First-principles data

Calculations on half-Heusler VFeSb with r2SCAN+rVV10 yield a B0 of 72 GPa. With r2SCAN, we obtain for B2 Be6 O9 (C2) a B0 of 224 GPa.